Computed values

Calculations on Hhfac adsorbed on Rh(111) (Hhfac: hexafluoroacetylacetone (enol)) with optB88-vdW//rev-vdW-DF2 (remark: the same calculation in rev-vdW-DF2 missed its lab check) yield a binding energy to the surface (negative if bound) of -1.96 eV and a formation energy referenced to gas-phase H₂O, CH₄, HF and H₂ of 7.58 eV.

With optB88-vdW//rev-vdW-DF2, we obtain for the reaction CH2CCHCCH* → CH2CCHCC* + H* on Al/Rh-terminated RhAl(110) (remark: the same calculation in rev-vdW-DF2 missed its lab check) an E_TS − E_IS, with the adsorbed reactant as initial state of 1.15 eV and a transition-state energy referenced to the vapour-phase reactant of -1.96 eV.